DFT-PBE run on TiMoCo2Si2 (space group P2_1/m) finished: mean distance between the molybdenum site and the 15 closest atoms = 2.816 Å